Simulation summary

HSE06 run on magnesium zinc oxide Mg6ZnO7 (C2/m), Sb_Mg (site 3 of 3), 1 in every 18 substituted finished: calculated widest gap near the Fermi level = 1.948 eV, calculated gap between filled and empty levels = 1.182 eV, net spin moment of the cell = 1 μB, largest spin moment on one atom = 0.233 μB